Calculated properties

(110)-oriented MgF2 surface, top Mg atom (originally bonded to 5 F) carrying 1 py (py = pyridine), 1.58 nm^2 surface supercell
functional: r²SCAN+rVV10
Bader charge of the Mg atom: 1.79 e
total Bader charge of the ligands: 0.04 e
outward displacement of the Mg atom: 0.19 Å
length of the Mg atom's shortest bond to the surface: 2.00 Å
number of the Mg atom's remaining bonds to the surface: 5

adsorbate-free GaN(10-10) at an in-plane lattice strain of +3.0%, neutral Mg atom on Ga's site, periodic surface cell, 1.40 nm²
functional: r²SCAN+rVV10
remark: a carrier lies partly on the slab's underside; its electronic state is in doubt
Bader charge of the Mg atom (in the sixth atomic layer): 1.70 e

In-adatom-stabilized clean InN(0001)-(2×2) surface, neutral Mg atom on In's site, periodic surface cell, 1.30 nm²
functional: r²SCAN+rVV10
remark: includes a rearrangement of the surface; the polar slab has an unscreened field
Bader charge of the Mg atom (in the top atomic layer (a site that bears an adatom)): 1.68 e

(10-14)-oriented MgCl2 surface, top Mg atom (originally bonded to 5 Cl) carrying 1 TMEDA (TMEDA = tetramethylethylenediamine), 1.56 nm^2 surface supercell
functional: r²SCAN+rVV10
Bader charge of the Mg atom: 1.74 e
total Bader charge of the ligands: 0.00 e
outward displacement of the Mg atom: 0.40 Å
length of the Mg atom's shortest bond to the surface: 2.43 Å
number of the Mg atom's remaining bonds to the surface: 5